First-principles data

crystal & symmetry & case & theory & remark & adsorption energy of H2O less that of NH3 by r2SCAN [eV] \\
\hline
Cu$_{15}$Sb$_4$BTe$_{20}$ & No. 82 & - & DFT (r2SCAN) & +0.32 eV and +0.28 eV on other faces & 0.88 \\
IrCuB & Fdd2 & slab: large & DFT (r2SCAN) & +0.72 eV on another face & 0.38 \\